DFT results

CH3LaO7S in P43, No. 78 | r2SCAN+rVV10 and r2SCAN | elastic constant (C11): 79.2 GPa | elastic constant (C12): 22.7 GPa | elastic constant (C13): 30.8 GPa | elastic constant (C33): 96.6 GPa | elastic constant (C44): 23.9 GPa | elastic constant (C66): 7.2 GPa
C2H9Ag2N2S3Sb in Pc, No. 7 | r2SCAN+rVV10 and r2SCAN | elastic constant (C11): 37.1 GPa | elastic constant (C12): 22.5 GPa | elastic constant (C13): 17.3 GPa | elastic constant (C22): 53.1 GPa | elastic constant (C23): 17.1 GPa | elastic constant (C33): 39.7 GPa
F6GaInMn in P312, No. 149 | r2SCAN+U and HSE06 | elastic constant (C11): 75.8 GPa | elastic constant (C12): 50.4 GPa | elastic constant (C13): 25.3 GPa | elastic constant (C33): 34.8 GPa | elastic constant (C44): 9.8 GPa | elastic constant (C15): 3.9 GPa
O7PVZn2 in Cm, No. 8 | r²SCAN | elastic constant (C44): 59.6 GPa | elastic constant (C55): 44.7 GPa | elastic constant (C66): 20.3 GPa | elastic constant (C15): 34.1 GPa | elastic constant (C25): 13.6 GPa | elastic constant (C35): 11.5 GPa
AsCuGa2S2 in I-4m2, No. 119 | r²SCAN | elastic constant (C11): 148 GPa | elastic constant (C12): 31.5 GPa | elastic constant (C13): 61.4 GPa | elastic constant (C33): 113 GPa | elastic constant (C44): 52.7 GPa | elastic constant (C66): 26.2 GPa
CaNbO7Si2 in C2, No. 5 | r2SCAN and HSE06 | elastic constant (C46): 25.7 GPa
ClCuK4O15V5 in P4, No. 75 | r2SCAN and HSE06 | elastic constant (C16): -2.3 GPa
SrP in P-62m | r2SCAN+rVV10 and r2SCAN | elastic constant (C11): 87.3 GPa | elastic constant (C12): 34.8 GPa | elastic constant (C13): 28.5 GPa | elastic constant (C33): 89.9 GPa | elastic constant (C44): 33.1 GPa
CuLuS2 in P3m1, No. 156 | r²SCAN | elastic constant (C11): 153 GPa | elastic constant (C12): 52.1 GPa | elastic constant (C13): 48.9 GPa | elastic constant (C33): 153 GPa | elastic constant (C44): 28.4 GPa | elastic constant (C14): 8.8 GPa
Mg2Si2As3P in C2 | r²SCAN | elastic constant (C11): 110 GPa | elastic constant (C12): 54.5 GPa | elastic constant (C13): 35.3 GPa | elastic constant (C22): 112 GPa | elastic constant (C23): 50.2 GPa | elastic constant (C33): 124 GPa
CaFe2Ti2(PO4)6 in R3 | r2SCAN+U and HSE06 | elastic constant (C11): 110 GPa | elastic constant (C12): 1.3 GPa | elastic constant (C13): 50.9 GPa | elastic constant (C33): 159 GPa | elastic constant (C44): 60.1 GPa | elastic constant (C14): -7.6 GPa
AgCu2PS4 in Pmn21, No. 31 | r²SCAN | elastic constant (C44): 23.6 GPa | elastic constant (C55): 28.4 GPa | elastic constant (C66): 23.1 GPa